First-principles data

| Formula | Symmetry | System | Method | Remark | τ_ideal (true shear stress, first peak) [GPa] |
|---|---|---|---|---|---|
| Pd2Si | P-62m | Fe2P-type structure, in shear on (01-10) along [0001], other stresses relaxed | RPBE | the same calculation in r2SCAN missed its lab check; in r2SCAN an instability sets in before the peak | 11.5 |